{"formula": "trigonal Al5Ru", "sg": "P-3m1, no. 164", "xc": "rev-vdW-DF2", "density of states within about 0.2 eV of the Fermi level [states/eV per atom]": 0.452}
{"formula": "cubic AgAuZr6", "sg": "Pm-3, no. 200", "case": "on the lattice of Ti6AgAu", "xc": "r²SCAN", "density of states within about 0.2 eV of the Fermi level [states/eV per atom]": 0.954}
{"formula": "orthorhombic C2V5Zn", "sg": "Immm, no. 71", "xc": "HSEsol", "density of states within about 0.2 eV of the Fermi level [states/eV per atom]": 0.344}
{"formula": "rhombohedral C3GeSi", "sg": "R3m, no. 160", "xc": "rev-vdW-DF2", "density of states within about 0.2 eV of the Fermi level [states/eV per atom]": 0.127}
{"formula": "TiSi2-type Ge2Ti", "case": "+2% uniaxial strain along [100]", "xc": "r2SCAN-L", "density of states within about 0.2 eV of the Fermi level [states/eV per atom]": 0.356}
{"formula": "rhombohedral BaN2Zr", "sg": "R-3m, no. 166", "xc": "r2SCAN+SOC", "density of states within about 0.2 eV of the Fermi level [states/eV per atom]": 0.075}
{"formula": "monoclinic Pb4Pd3", "sg": "C2/m, no. 12", "case": "on the lattice of Pd3Sn4", "xc": "MS-B86bl", "density of states within about 0.2 eV of the Fermi level [states/eV per atom]": 0.405}
{"formula": "orthorhombic NbRu3Ti2", "sg": "Amm2, no. 38", "case": "on the lattice of Ti2NbCo3", "xc": "GGA-PBEsol", "density of states within about 0.2 eV of the Fermi level [states/eV per atom]": 1.143}